r2SCAN meta-GGA run on GaAs (F4̄3m), Te substituting for As at the Ga core of a 90° Shockley partial, Burgers vector 1/6⟨112⟩, line along ⟨110⟩, glide plane (111), core structure: glide set, with the double-period reconstruction, one defect per 16.0 Å of line (remark: this method missed its lab check in Si; includes the potential of a charged line, which depends on the cell) finished: defect–dislocation binding energy at E_F = E_V + 0.21 eV, positive for attraction = 0.56 eV, defect–dislocation binding energy at E_F = E_V + 0.82 eV, positive for attraction = 0.56 eV
r2SCAN meta-GGA run on Si (Fd3̄m), interstitial tungsten atom at the Frank partial dislocation bounding an extrinsic stacking fault, Burgers vector 1/3⟨111⟩, line along ⟨110⟩, fault plane (111), core structure: 5/7 ring, with every atom fourfold, one defect per 15.4 Å of line (remark: this method missed its lab check) finished: defect–dislocation binding energy at E_F = E_V + 0.16 eV, positive for attraction = 1.22 eV, defect–dislocation binding energy at E_F = E_V + 0.42 eV, positive for attraction = 1.22 eV